Simulation summary

Calculations on SrAlGeH [P3m1] with r²SCAN yield a calculated bandgap of 1.02 eV.

With r²SCAN, we obtain for Cu3VTe3Se [R3m] a calculated bandgap of 0.65 eV.

With r²SCAN+rVV10, we obtain for monoclinic InSbS3 [No. 12] a calculated bandgap of 1.31 eV.

With r²SCAN, we obtain for tetragonal IrBa3O6 [No. 128] a calculated bandgap of 0.74 eV.